DFT results

Ca2LaIr [No. 62] by GGA-PBEsol (remark: without LO-TO splitting) → maximum zone-center phonon frequency (no LO-TO splitting) 214 1/cm
YGaGe [No. 156], neutral Ge vacancy defect (Vac_Ge), 24 atoms per supercell by r²SCAN → avg. 1NN radial relaxation around the defect (+ outward, − inward) -0.649 angstrom, largest host-atom relaxation distance 0.669 angstrom
SnSi6C2Ge5 [P1] by r2SCAN-L → density of electronic states g(E) within roughly 0.4 eV on either side of the Fermi level 0.089 states/eV per atom
GaB2P3 [No. 8], neutral P vacancy defect (Vac_P) (site 1 of 6), 24-atom supercell, referenced to the pure elements by r²SCAN (remark: doubtful: the cell, or its vacuum, may be too small for this result) → energy of formation 4.15 eV
Ta5Rh [No. 123], substitutional Nb on the Ta site (Nb_Ta) (site 2 of 3), 1/20 substitution by TM → density of electronic states g(E) within roughly 0.4 eV on either side of the Fermi level 0.837 states/eV per atom
γ-Nb4N3, substitutional Hf on the Nb site (Hf_Nb) (5-fold site), 1/20 substitution by PET-MAD-S 1.6 (machine-learned potential) → energy of substitution -1.31 eV
Rb2NaIrCl6 [No. 87], neutral native Cl interstitial (Cl_i), 30 atoms per supercell by mTASK → total magnetization of the cell 1 μB, highest spin moment of any atom 0.210 μB
(101)-oriented Sr5Au4Ge surface [No. 123], 11.0 Å thick by GGA-PBEsol (remark: doubtful) → density of electronic states g(E) within roughly 0.2 eV on either side of the Fermi level 0.642 states/eV per atom
Ca2Au3InGa4 [No. 115], neutral Ca-on-Au antisite defect (Ca_Au) (5-fold site), 30-atom supercell, referenced to the pure elements by HSE (remark: doubtful: it includes the strain energy of another functional's geometry) → energy of formation 2.34 eV
(0001)-oriented VCo2Ni surface [No. 166], 17.9 Å thick by GGA-PBEsol (remark: doubtful) → density of electronic states g(E) within roughly 0.2 eV on either side of the Fermi level 0.843 states/eV per atom, spin polarization near EF -41.82 %, highest spin moment of any atom 1.056 μB
(010)-oriented V2Se3 surface [No. 11], 9.8 Å thick by GGA-PBEsol → E_vac − EF 4.92 eV
Ta5Mo3 [No. 123] by MACE-MPA-0 (machine-learned potential) → C44 50.36 GPa, νH 0.369, longitudinal sound speed in the polycrystalline material 4.906 km/s, isotropic aggregate VS 2.232 km/s, θD from elastic constants 290.4 K